{"formula": "Si3(BO3)4", "sg": "F-43c", "case": "(110) surface", "xc": "r²SCAN+rVV10", "remark": "perhaps lowered by a distortion", "γ_surf [J/m^2]": 1.2}
{"formula": "Li₂GeV₂O₈", "sg": "No. 81", "case": "(110) surface plane", "xc": "r2SCAN", "remark": "perhaps lowered by a distortion", "γ_surf [J/m^2]": 0.9}
{"formula": "WSiO₄", "sg": "No. 141", "case": "no spin", "xc": "r²SCAN+U", "formation energy from the elements [eV per atom]": -2.2}
{"formula": "Cu2B2Se3S", "sg": "C2", "xc": "r2SCAN", "total magnetic moment per atom [μ_B/atom]": 0.0}